First-principles data

Compound; Symmetry; Case; Theory; Result
SnGe2; P3m1; neutral interstitial hydrogen (H_i), Ge-rich limit, 24-atom supercell; r²SCAN; formation energy 1.41 eV
ordered MgIn2Sb0.25As0.75; Cm; -; GGA-PBEsol; heat of formation -0.12 eV atom⁻¹